DFT results

Cu3Ag3Al2 in P21/m, 2 + 2 superlattice by SevenNet-l3i5 (machine-learned potential) → V/N 14.9 A^3/atom
Nb2NiPt in Pmm2, 3 + 3 superlattice by DFT (r2SCAN) → ρ_calc 11.99 g cm⁻³, avg. NN distance r_NN 2.677 Å, unit-cell parameter a 2.758 Å, lattice parameter b 13.43 Å, c 4.929 Å, average distance from Pt to its 12 nearest neighbors 2.812 Å
A15 Mo3Ge in #223 by r2SCAN-L → electronic density of states near the Fermi level (within about 0.4 eV) 0.515 states/eV per atom
cubic copper indium antimonide Cu4InSb in #216 by WC (remark: doubtful: it includes the strain energy of another functional's geometry) → heat of formation 0.05 eV/atom
orthorhombic Cu2AuGaSe2S2 in #42, 1/1 superlattice by DFT-PBEsol → electronic density of states near the Fermi level (within about 0.4 eV) 0.555 states/eV per atom
orthorhombic titanium tin nitride Ti3SnN in #63 by hybrid DFT (HSE06) → V/N 14.7 A^3/atom
monoclinic LiSePS in #6 by DFT-PBEsol → heat of formation -0.62 eV/atom
Pt2Mo-type VNi2 by HSE12s → electronic density of states near the Fermi level (within about 0.4 eV) 0.587 states/eV per atom